First-principles data

| formula | space group | case | theory | remark | result | expt. |
|---|---|---|---|---|---|---|
| EtOH adsorbed on bare Ge(111), with adatoms and rest atoms (2×2) | - | molecular adsorbate, areal density 0.60 nm⁻² | ωB97M-V//r2SCAN+rVV10 | the same calculation in r2SCAN+rVV10 missed its lab check | energy of adsorption, negative when adsorption is favorable -0.47 eV | - |
| non-crystalline In–Ga–Zn oxide with [In]:[Ga]:[Zn] = 1:3:2 | - | O atom (bonded to 2 Ga and 1 Zn; 3.09 Å from the defect) at an O vacancy with one H 3.9 Å away (charge -1; as H on metal; the missing O was bonded to 1 Ga and 3 Zn; the metals nearest to the vacant site are Ga at 1.6 Å, Zn at 1.6 Å, Ga at 2.0 Å, Ga at 3.2 Å and Ga at 3.3 Å) | r²SCAN | not checked against measurements; a learned potential made the glass; it may ionize in a larger cell; metals trap two of the electrons, and in HSE06 such forms are almost never as stable as charge +1; without the cell's charged background, about 0.2 eV higher per unit of positive charge; with the core hole its sign may differ | initial-state ΔBE(O 1s) vs. the O mean in the defect-free film -0.39 eV; initial-state ΔBE(O 1s) vs. the same atom without the defect -0.27 eV | - |
| beta-gallium(III) oxide | C2/m, No. 12 | Ca_Ga–V_O complex, charge 0, spin 1/2, on the O site with 3 Ga at a mean 1.91 Å and the Ga site with 6 O at a mean 2.00 Å, about C1 symmetry, nucleus: O with 3 Ga at 1.83 to 1.95 Å, 1.83 Å from the atom with the most spin | HSE | this charge is never the stable one | Fermi contact hyperfine coupling a_iso of ¹⁷O -49.5 MHz; A_dip(¹⁷O) (A∥ = A_iso + 2A_dip) -10.8 MHz; oxygen-17 quadrupole coupling constant (QCC) 6.71 MHz; asymmetry parameter η 0.12; net spin within the atom's Voronoi cell 0.066 electrons; s-orbital spin population in the atom's PAW sphere 0.006 electrons | - |
| a-GaZnO (Ga:Zn = 1:1) | - | O atom (neighbours Ga at 1.81 Å (which has 4 O), Ga at 1.84 Å (4 O), Zn at 2.16 Å (4 O)), quenched sample no. 1, free of defects, convolved with a 1 eV broadening function, energies calibrated on the observed peak of ZnO | LAK with a full core hole on r2SCAN geometries | not checked against measurements; a learned potential made the glass | σ_peak (O K-edge absorption, 1st of 4 peaks) 0.96 Mb; O K-edge XANES peak height (absolute cross section, 2nd of 4 peaks) 1.01 Mb; O K-edge XANES intensity at the top of peak 3 of 4 (as a cross section) 0.42 Mb; oxygen K-edge X-ray absorption cross section at peak 4 of 4 0.40 Mb | - |
| 4H-SiC | P63mc | Tc on Si's site, 4H polytype, charge +1, spin 1, on the quasi-cubic site of Si, about C3v symmetry, nucleus: C with 3 Si at 1.89 to 1.91 Å and 1 Tc at 1.97 Å, 1.97 Å from the atom with the most spin, mean of 3 alike | r2SCAN on HSE06 geometries | in a test radical the isotropic part was over 25% off the all-electron value | isotropic HFCC for ¹³C -8.34 MHz; dipolar part of the ¹³C hyperfine interaction, (A∥ − A_iso)/2 -1.12 MHz | - |
| tantalum (Ta) | Im-3m, No. 229 | Sc on Ta's site at the 1/2⟨111⟩ 71° mixed dislocation, 1/2⟨111⟩(110) slip system, dislocation line along ⟨111⟩, one defect every 8.5 Å along the dislocation | RPBE on PBEsol geometries | the same calculation in r2SCAN missed its lab check | defect–dislocation interaction energy, with attraction counted as positive 0.57 eV | - |
| bare tetragonal SrTiO3(001), TiO2-ended | - | ordered monolayer of the thiol C10H5F17S (R-SH → RS* + H*, R = 1H,1H,2H,2H-perfluorodecyl, H* on a surface anion) | rev-vdW-DF2 | this kind of calculation missed its lab check | most stable coverage by energy per molecule (among 1.65, 2.2 and 3.3) 1.65 molecules/nm² | - |
| α-cristobalite SiO2(101) with 4.9 single silanols per nm² | - | band of the antisymmetric N-H stretch of NH2 bonded to Hf (one mode per cell) at the reacting site after the step O-HfBr3* + NH3 → O-HfBr2(NH2)* + HBr (earlier: HfBr4 binds at O-H and loses Br as HBr), 1.6 nm² cell | rev-vdW-DF2 | the product may have lower forms | mean internuclear distance r of the bonds taking part in the stretch 1.024 angstrom | - |
| TiN(001)/a-SiO2/TiN(001) stack with 1.7 extra O atoms per nm² | - | N atom (bonded to 6 Ti at 2.05 to 2.20 Å; bonded to the added Ti; in the electrode's outer plane) at Ti on Si's site (2.1 Å into the amorphous SiO2 from the electrode's outer plane) in a stack | PBEsol ΔSCF on r2SCAN geometries | atoms' shifts narrowly missed their lab check; one small model of the interface | ΔBE (N 1s, same atom, with defect minus without) 0.09 eV; initial-state N 1s binding energy shift relative to the same atom in the defect-free structure 0.37 eV; contribution of final-state screening to the nitrogen 1s XPS shift compared with the same atom without the defect -0.28 eV | - |
| O_i near the a-HfO2/1L-WSe2 interface | - | charge-dependent bonding (0: 2 Hf + 1 O, -2: 3 Hf), 6.8 Å within a-HfO2 from interface 2 | HISS | one site in one model; shallow levels aren't counted; its depth differs with its charge | energetically favoured defect charge q throughout the energy gap of single-layer WSe2 -2 e | - |
| H added to a regular As-As bond near the interface of Al2O3 on the As-terminated (001) face of GaAs | - | distance from interface 1 1.0 Å, within GaAs, upper (001) face ending in As and adjoining Al2O3 | HSE | one site in one model | total spin magnetisation in charge state 0 1 Bohr magnetons; H–As bond length, the shortest bond of the H atom, in charge state 0 1.556 angstrom; net atomic charge on the H atom from IAO population analysis, charge state 0 -0.02 e; largest Hirshfeld-projected spin on any one atom, an As atom, charge state 0 0.56 Bohr magnetons | - |
| pristine (10-10)-oriented slab of wurtzite-phase ZnO | - | F atom (in FN; bonded to N) of reacted NF3 (split into FN (on O) and 2 × F (on Zn)), at a coverage of 0.75/nm² | HSE06 ΔSCF on r2SCAN+rVV10 geometries | its lab check passed, but had no case like this; other products may be lower; less sure, as electrons probably drifted into a level that the hole pulls down | EB(F 1s) (adsorbate-free surface E_vac = 0, calibrated to one experimental line) 690.97 eV | - |
| gaseous Co(tBu-dad) | - | name: (1,4-di-tert-butyl-1,4-diazabutadiene)cobalt | G0W0@ωB97X-D3(BJ)//ωB97X-D3(BJ) | not checked against measurements; a ground state's spin is unsure | binding energy of occupied level 1 counted down from the HOMO, degenerate levels counted once 5.7 eV; binding energy of occupied level 2 counted down from the HOMO, degenerate levels counted once 6.0 eV; binding energy of occupied level 3 counted down from the HOMO, degenerate levels counted once 6.4 eV; binding energy of occupied level 4 counted down from the HOMO, degenerate levels counted once 7.0 eV; binding energy of occupied level 5 counted down from the HOMO, degenerate levels counted once 7.5 eV; binding energy of occupied level 6 counted down from the HOMO, degenerate levels counted once 7.8 eV | - |
| bare bixbyite In2O3(111) | - | surface In atom (bonded to 5 O, and to O of the adsorbate; 0.9 Å below the adsorbate-free surface's top heavy atom; one of 2 alike) beside reacted HCOOH (split into CHO2 (on In) and H (on O)), coverage 0.56 per nm² | r2SCAN on r2SCAN+rVV10 geometries | other products may be lower | Bader effective charge of indium in the ground state 1.97 e; Q_Bader of In (final state, incl. core-hole charge) 2.41 e | - |
| AbC/AbC-stacked HfSSe over SnS2 (S, Hf and Se planes from the bottom up) | - | stacking written from the bottom layer up, anion sites capitalized, lattice mismatch fully accommodated by strain | optB86b-vdW | not checked against measurements; sensitive to the choice of valence shells | van der Waals gap (distance between facing atomic planes) 2.950 angstrom | - |
| adsorbate-free Y2O3(111) (bixbyite) | - | reaction Y* + 3 HCl(g) + CH3CN(g) → Y vacancy holding 3 H + YCl3(CH3CN)(g) at a top Y atom (originally bonded to 5 O), surface area of 1.94 nm² per cell | rev-vdW-DF2//r2SCAN+rVV10 | not checked against measurements | overall reaction energy, normalized per atom removed -1.39 eV | - |
| gaseous GaMe2(Me-amd) | - | name: (N,N'-dimethylacetamidinato)dimethylgallium | G0W0@ωB97X-D3(BJ)//ωB97X-D3(BJ) | not checked against measurements | binding energy of occupied level 20 counted down from the HOMO, degenerate levels counted once 24.4 eV; binding energy of occupied level 21 counted down from the HOMO, degenerate levels counted once 24.6 eV; binding energy of occupied level 22 counted down from the HOMO, degenerate levels counted once 24.6 eV; binding energy of occupied level 23 counted down from the HOMO, degenerate levels counted once 26.6 eV; binding energy of occupied level 24 counted down from the HOMO, degenerate levels counted once 29.3 eV | - |
| bare amorphous Al2O3 | - | one impact of a neutral 25 eV Ar atom, polar angle 0°, aim offset 0.1 Å from the middle of the largest open gap between the top atoms, incoming line 0.60 Å from O (1.6 Å below top) and 1.78 Å from Al (1.7 Å below top), 0 K substrate | r2SCAN molecular dynamics | not checked against measurements; one trajectory, not a mean; a learned potential made the glass | Ar reflection angle (from the surface normal) 3 deg; scattering angle of reflected Ar relative to the incident direction 177 deg | - |
| near-interfacial O_i defect in an a-HfO2/a-SiO2 stack | - | 5.0 Å into the amorphous SiO2 from interface 1, bonded to 1 O + 1 Si at charge 0, bonded to 2 Si at charge -2, Fermi level at the VBM of amorphous HfO2, against O2 molecules | HSE | one site in one model; not checked against measurements | E^f (q = 0) 1.28 eV; E^f (q = -1) 4.82 eV; E^f (q = -2) 8.32 eV | - |
| bare (-111) surface of monoclinic ZrO2 | - | surface O atom (bonded to H and 2 Zr; donating an H bond to O; level with the adsorbate-free surface's top heavy atom) beside reacted tBuOH (split into C4H9O (on Zr) and H (on O)), at a coverage of 0.75/nm² | r2SCAN+rVV10 | other products may be lower | interatomic distance between bonded O and H atoms 1.00 angstrom; min. O-Zr bond distance 2.13 angstrom; largest bonded O–Zr distance 2.22 angstrom; donated H-bond length (H···O) 1.64 angstrom | - |
| zinc-blende GaAs | F-43m | F on As's site, charge +2, F relaxed off the site | PBEsol (partly with r2SCAN force constants) + T-matrix | not checked against measurements; the defect's scattering is probably a little low; a charged defect's resonance can depend on the cell's size | lowest frequency of resonant phonon scattering, identified from phase shifts, sharp or broad 3.1 THz | - |
| Ru(0001)-(2×2) with 0.25 ML of O in hcp sites | - | C atom (in C13H17HfO; bonded to H, 2 C and Hf; one of 8 alike) of reacted Hf(MeCp)2Me(OMe) (split into C13H17HfO (on O) and CH3 (on Ru)), at a coverage of 0.57/nm² | RPBE ΔSCF on r2SCAN+rVV10 geometries | not checked against measurements; other products may be lower; a charge-transfer final state, so the main line may lie higher | core-level C 1s binding-energy shift (relative to C bonded to H, 2 C and Hf in gaseous Hf(MeCp)2Me(OMe), a mean over 8 such atoms, after adding the adsorbate-free surface's work function) -0.10 eV | - |
| 4-layer GaSe stack with AbbA BaaB AbbA BaaB stacking | - | stacking sequence read from the bottom up, capital letters denote anions | rev-vdW-DF2 | not checked against measurements | in-plane lattice constant held at the single-layer value 3.783 angstrom; electrostatic potential difference (vacuum above minus vacuum below) 0.0 mV; vertical 2D polarization (up is positive) 0.000 pC/m | - |
| gaseous SnCl3(OiPr) | - | name: trichloro(isopropoxo)tin | G0W0@ωB97X-D3(BJ)//ωB97X-D3(BJ) | not checked against measurements | binding energy of occupied level 2 counted down from the HOMO, degenerate levels counted once 11.4 eV; binding energy of occupied level 3 counted down from the HOMO, degenerate levels counted once 12.2 eV; binding energy of occupied level 4 counted down from the HOMO, degenerate levels counted once 12.5 eV; binding energy of occupied level 5 counted down from the HOMO, degenerate levels counted once 12.7 eV; binding energy of occupied level 6 counted down from the HOMO, degenerate levels counted once 13.3 eV; binding energy of occupied level 7 counted down from the HOMO, degenerate levels counted once 13.7 eV | - |
| gaseous W(tBu)F5 | - | name: (tert-butyl)pentafluorotungsten | binary-encounter-Bethe (BEB) theory on G0W0 levels//ωB97X-D3(BJ) | not checked against measurements | electron-impact TICS at 100 eV 20.8 Å²; electron-impact TICS at 200 eV 17.9 Å²; electron-impact TICS at 500 eV 11.3 Å²; electron-impact TICS at 1000 eV 7.03 Å² | - |
| molybdenum monocarbide (MoC) | P-6m2, No. 187 | vacancy-mediated vanadium diffusion, Mo-site substitutional–vacancy pair, vacancy also on the Mo site | PBEsol on r2SCAN geometries | the same calculation in r2SCAN missed its lab check | activation energy for diffusion with a frozen-in vacancy concentration 2.93 eV | - |
| cubic gallium antimonide | - | Te_Sb center, charge +1, atom: Ga with 3 Sb at 2.64 to 2.65 Å and 1 Te at 2.76 Å, 2.8 Å from the defect | PBEsol ΔSCF on r2SCAN geometries | such values missed their lab check, which had only other elements; one k-point can split like atoms by about 0.3 eV | binding-energy shift of the Ga 2p photoemission peak from its position in the defect-free material 0.42 eV | - |
| bare (-111) surface of monoclinic HfO2 | - | surface Hf atom (bonded to 6 O, and to N of the adsorbate; 1.3 Å below the adsorbate-free surface's top heavy atom; one of 3 alike) beside the adsorbed product of the step ZrCp(NMe2)3 → Zr(C5H5)(NMe2)2* + NMe2*, at a coverage of 0.76/nm² | r2SCAN on r2SCAN+rVV10 geometries | the product may have lower forms | Bader effective charge of hafnium in the ground state 2.60 e; Q_Bader of Hf (final state, incl. core-hole charge) 2.71 e; highest minus lowest initial-state Hf 4f7/2 core-level shift (CLS) among like atoms 0.40 eV | - |
| Co | Fm-3m | (112) surface, unreconstructed, vicinal to (111) | GGA-PBEsol | not checked against measurements | work function φ 4.7 eV | Co (fcc, Fm-3m): work function = 5 eV |
| gas-phase reaction between Sn(CH3)4 and atomic O yielding Sn(CH2)(CH3)3 and OH by abstraction | - | - | ωB97M-V//ωB97X-D3(BJ) | - | 298 K reaction enthalpy 0.0 kJ/mol; Gibbs free energy change for the reaction at 100 °C and 1 bar -21.2 kJ/mol; Gibbs free energy change for the reaction at 200 °C and 1 bar -26.9 kJ/mol; Gibbs free energy change for the reaction at 300 °C and 1 bar -32.8 kJ/mol; Gibbs free energy change for the reaction at 400 °C and 1 bar -38.6 kJ/mol | - |
| dimerized Si(100) slab (2×1 reconstruction, one terminal H per dimer atom) | - | band of the umbrella of CH3 bonded to Si (3 modes per cell) at the reacting site after the step Si-H* + SiMe3(NMe2) → Si-SiMe3* + HNMe2, in-plane cell area of 1.2 nm² | GGA-PBEsol | not checked against measurements; the product may have lower forms | per-cell infrared absorption intensity for light polarized normal to the surface 6.6 km/mol | - |
| exit-channel complex of the gas-phase RuOF4 + Al(CH3)2Cl → RuOClF3 + Al(CH3)2F ligand exchange | - | in the singlet electronic state | ωB97M-V//ωB97X-D3(BJ) | not checked against measurements | relative enthalpy at 298 K (vs. separated reactants) -161.0 kJ/mol | - |